First-principles data

monoclinic HfO2 (P21/c), S on O's site next to S on O's site, in its lowest form at each charge
functional: r2SCAN
remark: not checked against measurements
relaxation volume for q = -1, E$_{F}$ at the VBM: 11.3 Å3
relaxation volume in charge state -1 with the Fermi level at the conduction band minimum: 10.4 Å3

θ-alumina (C2/m), hafnium at the aluminum position paired with magnesium at the aluminum position, charge-state-specific ground-state geometry
functional: HSEsol
remark: not checked against measurements
relaxation volume ΔV$_{rel}$ of the 0 charge state: 15.3 Å3
dE_f/dε for biaxial strain in the (001) plane, tension positive, q = 0: -294 meV/%
∂E$_{form}$/∂ε for [100] uniaxial loading with free lateral relaxation, tensile strain positive, charge 0: -70 meV/%